compound  space group  system  method  result
tetragonal Ca2ZrSnO6  #123  -  MACE-MPA-0 (machine-learned potential)  formation energy per atom -2.72 eV per atom
trigonal ZnCdSeTe  #156  -  PBE0@PBE  calculated band gap 2.29 eV
W3MoS8  -  2D sheet  HSE06@PBE  calculated band gap 2.38 eV
orthorhombic AgAl3  #65  -  EAM (force field)  atomic volume 16.7 Å^3/atom